GeBiTe3 [P-31m], sheet, 1 layer by HSE06+D3(BJ) → effective mass of electrons 0.12 m0
monoclinic indium orthotantalate, rhenium at the tantalum position (ReTa), 1/4 substitution by DFT-LDA (remark: doubtful: it includes the strain energy of another functional's geometry) → substitutional energy 6.07 eV